First-principles data

At the r2SCAN level, P on N's site next to interstitial Li in wurtzite GaN in P63mc (charge +1, atom: Ga with 3 N at 1.88 to 1.99 Å, 1 P at 2.22 Å and 1 Li at 2.34 Å, 2.2 Å from the defect) shows a QTAIM atomic charge of Ga in the ground state of 1.40 e and a Δq_Bader(Ga) relative to the pristine bulk of -0.21 e.